Simulation summary

[DFT-r2SCAN] SnCu₃Rh₆Si₂ in Immm, orthorhombic: mean bond length at the Sn site for 8-fold coordination = 2.664 Å